Simulation summary

Crystal  Symmetry  System  Theory  Remark  Result
Ga$_2$Te$_5$ (digallium pentatelluride)  I4/m, #87  -  r2SCAN  -  net magnetic moment 0.0 μB per atom
Y2Ru2O7  Fd-3m  -  r2SCAN  -  density 6.25 g/cm³; energy above competing phases -19 meV/atom; cohesive energy 6.16 eV/atom
ZrVP  Pnma, #62  -  PBEsol  -  mean surface energy of the equilibrium shape 2.383 J/m²; share of the equilibrium shape on its main form of face 25 %; flatness of the equilibrium shape 1.02; elongation of the equilibrium shape 1.02; sphericity of the equilibrium shape 0.96; formation energy of a 5 nm particle -0.936 eV per atom
AlMo$_4$Se$_8$  F-43m, #216  -  r2SCAN  -  elongation of the equilibrium shape 1; flatness of the equilibrium shape 1; share of the equilibrium shape on its main form of face 100 %; mean surface energy of the equilibrium shape 0.37 J/m²; formation energy of a 5 nm particle -0.678 eV per atom; sphericity of the equilibrium shape 0.806
chalcopyrite BeSiAs$_2$  -  -  HSEsol  -  volume 19 Å³ per atom
Sr$_{15}$MgGe$_{16}$O$_{48}$  I4mm, #107  NSP calculation  r2SCANh  -  volume 11 Å³ per atom
Rb2ZnO2  Ibam  -  GLLB-SC  -  calculated excess of the least direct gap over the band gap in GLLB-SC 0.00 eV
Ag2CdSnTe2Se2  C2  neutral Te vacancy, Te-rich  r2SCAN+rVV10  -  formation energy 1.5 eV
Ca$_3$Bi$_2$Te$_6$  R-3m, #166  -  vdW-DF-cx  -  density 6.01 g/cm³; energy above competing phases 16 meV/atom
AlZr$_4$Se$_8$  F-43m, #216  neutral Se vacancy (V$_\text{Se}$)  r2SCAN  -  change of the net moment by a vacancy 0.41 μB
InHf$_4$N$_3$  P6$_3$/mmc, #194  (10-12) slab  LDA  -  work function 3.5 eV
Fe6CoGe  R-3m  -  r2SCAN  -  shear modulus 70 GPa; Young's modulus 185 GPa
Ba$_3$Ti$_2$O$_6$  I4/mmm, #139  -  PBEsol  -  volume 15 Å³ per atom
CaHf$_{15}$Ge$_{16}$  Cm, #8  -  r2SCAN  -  shear modulus 66 GPa; Young's modulus 169 GPa
SrPd$_2$Pt$_3$  P6/mmm, #191  (10-10) slab  r2SCAN  -  surface energy 1.6 J/m²
Pb$_3$TiO$_5$  P2$_1$, #4  neutral O vacancy (V$_\text{O}$), O-rich limit  r2SCAN  -  formation energy 3.6 eV
YRhO$_3$  Pnma, #62  (101) slab  r2SCAN  may be polar  surface energy 2.0 J/m²
CuScSeS  C2/m, #12  -  r2SCAN+rVV10  -  density 4.72 g/cm³; energy above competing phases 3 meV/atom; cohesive energy 4.92 eV/atom
MnZrI$_6$  P-31c, #163  -  HSE06  -  calculated least direct gap 2.46 eV
Ni$_5$ZnGa$_2$  Cmmm, #65  (110) slab, NSP calculation  r2SCAN  -  work function 4.3 eV
Nb2AuAl3  P63/mmc  (10-10) surface  r2SCAN  -  work function 4.2 eV
CaYSi$_2$  Amm2, #38  -  r2SCAN  -  shear modulus 55 GPa; Young's modulus 132 GPa
Ag$_{16}$HgCd$_7$Si$_8$S$_{32}$  Cm, #8  -  r2SCANh  -  calculated band gap with spin-orbit coupling 2.07 eV; density 4.62 g/cm³; energy above competing phases 0 meV/atom
Sm$_2$(SeO$_3$)$_3$ (samarium(III) selenite)  P-1, #2  (010) slab  r2SCAN  -  surface energy 0.5 J/m²